crystal	space group	system	method	remark	result
RhAsO₄	No. 65	-	HSE06 hybrid DFT	doubtful	computed band gap 1.0 eV
CdSnO3	R-3c	-	optB86b-vdW	-	mean electron mass 0.16 electron masses
Sn₃S₂Se₄	No. 156	-1% uniaxial strain along [0001]	rVV10	-	lowest optical phonon at the zone centre (negative if imaginary) 22.44 cm⁻¹
CdSrCs₂Br₆	No. 225	-	DFT (PBEsol)	-	bulk modulus 24 GPa
Al₂MgGeN₄	No. 121	-	r²SCANh	-	computed smallest direct gap 4.676 eV
Ba3S2Se	P-3m1	-	DFT (PBEsol)	-	computed smallest direct gap 2.055 eV
Ag₄TiMg₃	No. 123	-	DFT (PBEsol)	-	density of states within about 0.2 eV of the Fermi level 0.614 states/eV per atom
PdHf₂Si₂	No. 71	-	HISS	-	computed band gap 0.0 eV
ScGaGe₂O₇	No. 5	-	TASK	-	mean electron mass 0.44 electron masses
AlK₂F₅	No. 123	-	r²SCAN+D3(BJ)-ATM	-	energy of formation -3.5 eV per atom
AlIn₂AgF₆	No. 225	-	r2SCAN meta-GGA	-	energy of formation -2.5 eV per atom
HfSSe	P3m1	at 1.5 GPa	r²SCAN+D3(BJ)	-	volume 23 Å³ per atom